Computed values

compound  space group  system  method  remark  energy of substitution [eV]
ZrCuSiAs  P4/nmm  Nb_Zr defect, 1 of 8 replaced  WC  doubtful: it includes the strain energy of another functional's geometry  1.3